Simulation summary

## F⁻ attack on a GeH₂(SiH₃)-SiH₃ cluster representing SiGe with Ge–Si bond rupture in aqueous medium, no further explicit waters, etchant at 1 mol/L, direct path with no adduct
ωB97M-V/C-PCM//B3LYP-D4 results
remark: this method missed its lab check; no saddle was found, so a constrained structure stands in for it; with so few waters the separated reactants lie too high, so the etchant seems too reactive
ΔG‡ relative to separated reactants (Ge-F forming, Ge-Si breaking, 25 °C): 97.2 kJ mol⁻¹